{"formula": "Tl5Se2Br", "sg": "I4/mcm, #140", "xc": "HSE06, on r²SCAN+rVV10's cells", "HSE06 band gap change under 1% in-plane tensile strain [meV]": 98}